Simulation summary

With BEEF-vdW on rev-vdW-DF2 geometries, we obtain for an ordered monolayer of the thiol C11H22S (R-SH → RS* + ½ H2, R = undec-10-enyl) on pristine Cu(111) (surface density 5.21 molecules per nm², 2 in each cell) (remark: not checked against measurements) a work function Φ of the uncoated substrate of 4.99 eV.